Calculations on the etch step (*CH2)(*O)2SiF + HF(g) + H2O(g) → (*CH2)(*O)SiF2 + *OH + H2O(g) (HF breaking the Si-O back bond, with H2O as the proton's relay; CH2 in place of one of the site's O neighbours) on SiO₂(101) surface in the α-cristobalite phase with a silanol number of 4.9 OH/nm² (single silanols) (simulation box with 1.63 nm² in-plane area) with r2SCAN+rVV10 yield a position of the slab's highest occupied electronic level after the step and loss of any gaseous product (vacuum level set to zero) of -7.98 eV, an E_LUMO − E_vac of the slab (after the step, any gaseous product desorbed) of -1.47 eV and a shift in the out-of-plane dipole per cell relative to the pre-step surface (positive toward vacuum, after reaction and loss of any volatile product) of 0.08 e Å. With r2SCAN+rVV10, we obtain for the reaction SiF4(g) → SiF3* + F* (dissociative adsorption) at the two atoms of one dimer (bare Si and bare Si) on H-terminated Si(001)-2×1 (except at the reaction site) (simulation box cross-sectional area: 2.36 nm2) (remark: its k-points omit Γ, so the gap may be too wide) an energy of the slab's highest occupied state with respect to vacuum prior to reaction of -5.15 eV and a vacuum-aligned lowest empty level of the slab before the surface reaction of -3.98 eV. Calculations on the etch step (*N)2HfF2 + HF(g) → (*N)HfF3 + *NH (HF breaking the Hf-N back bond; once the site has reacted with 1 HF; Hf in place of the reacting Si atom; the site also has a dative bond to *NH; the site also has a dative bond to *NH2) on β-Si3N4(0001) with 6.0 NH2 and 6.0 NH per nm² (1.50 nm² cell) with r2SCAN+rVV10 yield an energy of the highest occupied state of the initial slab, referenced to vacuum of -4.73 eV and a LUMO level of the slab before the etch step (E_vac = 0) of -0.75 eV.